formula; system; theory; remark; result
oxygen interstitial near the heterointerface of an amorphous Al2O3 film on amorphous InGa3Zn2O8; within amorphous Al2O3, 2.9 Å off interface 2, attached to 2 O in charge state q = +2, to 3 Al in charge state q = -2; HSE06; one site in one model; "net spin magnetic moment in charge state +2 0.00 Bohr magnetons; closest-neighbor bond length of the O atom, to another O, charge state +2 1.359 Å; IAO charge of the O atom, charge state +2 0.04 e"
substitutional Ag on the W site in freestanding 2H-WS2 monolayer; -; HSE06; "the spin is unsure; such sites, shapes and spins missed their lab check"; "net spin magnetic moment (q = -1) 2 Bohr magnetons; net spin magnetic moment (q = -2) 1 Bohr magnetons"
one O2 molecule on freestanding O-doped porous monolayer h-BN (one N and the three adjacent atoms removed, O substituting for the 6 rim atoms); permeation TS; RPBE-D3(0) on r²SCAN+rVV10 geometries; -; total magnetization 2 Bohr magnetons
C interstitial near the SiO2/4H-SiC(1-100) interface; 3.9 Å into the 4H-SiC from interface 1, bonded to 1 C + 2 Si at charge +2, bonded to 1 C + 3 Si at charge -2; HSE06; one site in one model; "net spin magnetic moment in charge state +1 1 Bohr magnetons; closest-neighbor bond length of the C atom, to another C, charge state +1 1.309 Å; IAO charge of the C atom, charge state +1 -0.45 e; largest atomic Hirshfeld spin population, on C, charge state +1 0.30 Bohr magnetons"
an O vacancy with added H near the interface of amorphous HfO2 on amorphous InGaZnO4; 5.7 Å into the amorphous HfO2 from interface 1; HSE06; one site in one model; "net spin magnetic moment in charge state +1 0.00 Bohr magnetons; length of the shortest bond formed by the H atom, with Hf, charge state +1 2.008 Å; IAO charge of the H atom, charge state +1 -0.33 e"
an O vacancy with added N near the interface of amorphous HfO2 on amorphous In3GaZn2O8; 2.9 Å into the amorphous In3GaZn2O8 from interface 1; HSE06; one site in one model; "net spin magnetic moment in charge state +1 0.00 Bohr magnetons; length of the shortest bond formed by the N atom, with O, charge state +1 1.502 Å; IAO charge of the N atom, charge state +1 -0.57 e"
one extra Na atom in amorphous SiC:H containing 42% H; +1 charge state, average over supercells; r²SCAN; the glass is a bond-switching model; "total magnetisation at the starting point of the migration path 0 Bohr magnetons; nearest-neighbor distance of Na in the initial state of migration 2.17 Å; host strain energy at the start of the migration path 0.16 eV"
Ti atom at an interstitial site inside a suspended 2H-MoS2 monolayer; -; HSE06; "the same atoms are lower as another defect; such sites, shapes and spins missed their lab check"; "net spin magnetic moment (q = +1) 3 Bohr magnetons; d_min(Ti–S) in charge state +1 2.25 Å; Bader charge of Ti for the defect in charge state +1 1.56 e; net spin magnetic moment (q = 0) 2 Bohr magnetons; d_min(Ti–S) in charge state 0 2.25 Å; Bader charge of Ti for the defect in charge state 0 1.56 e"
SiO2 on (111)-oriented Si (structure model 2); Si dangling bond (backed by three Si, a centre of the Pb family) near the interface, 1.1 Å from interface 2 on the Si side; HSE06; one site in one model; "net spin magnetic moment in charge state -1 0.00 Bohr magnetons; closest-neighbor bond length of the Si atom, to another Si, charge state -1 2.36 Å; IAO charge of the Si atom, charge state -1 -0.29 e"
freestanding monolayer 2H-MoTe2 with CN at the Te site; -; HSE06; "the spin is unsure; may be a broken-symmetry spin state; such sites, shapes and spins missed their lab check"; net spin magnetic moment (q = -1) 0.0 Bohr magnetons
V_O–2H complex near the interface of a-HfO2 on a-InGaZn4O7; 5.4 angstroms inside the HfO2 (amorphous) from interface 1; HSE06; one site in one model; net spin magnetic moment in charge state +2 0.00 Bohr magnetons
N dangling bond (backed by three Ga) with added H near the interface of Al2SiO5 on GaN(0001); interface 2 (Al2SiO5 on N-polar GaN(000-1)), 1.3 Å into the GaN; HSE06; one site in one model; net spin magnetic moment in charge state 0 0.00 Bohr magnetons
•Ge≡Ge3 defect near the HfO2/Ge(001) interface; depth 0.6 Å in the Ge, lower (001) face against HfO2, interface 2; HSE06; one site in one model; "net spin magnetic moment in charge state -1 0.00 Bohr magnetons; closest-neighbor bond length of the Ge atom, to another Ge, charge state -1 2.511 Å; IAO charge of the Ge atom, charge state -1 -0.16 e"
V_O–2H complex near the a-SiO2/a-InGaZnO4 interface in model 2; 3.2 angstroms inside the InGaZnO4 (amorphous) from interface 1; HSE06; "one site in one model; the passivant doesn't stay bonded at the defect"; "net spin magnetic moment in charge state +3 1 Bohr magnetons; largest atomic Hirshfeld spin population, on Ga, charge state +3 0.49 Bohr magnetons"
Sn substituting for Ga, with H added, near the a-HfO2/a-InGa3Zn2O8 interface; 1.4 angstroms inside the InGa3Zn2O8 (amorphous) from interface 1; HSE06; one site in one model; net spin magnetic moment in charge state 0 0.00 Bohr magnetons
N on an outer site of S in free-standing monolayer TiS3; -; HSE06; such sites, shapes and spins missed their lab check; "net spin magnetic moment (q = +1) 0.0 Bohr magnetons; d_min(N–S) in charge state +1 1.72 Å; Bader charge of N for the defect in charge state +1 -1.18 e; net spin magnetic moment (q = 0) 1 Bohr magnetons; d_min(N–S) in charge state 0 1.64 Å; Bader charge of N for the defect in charge state 0 -1.25 e"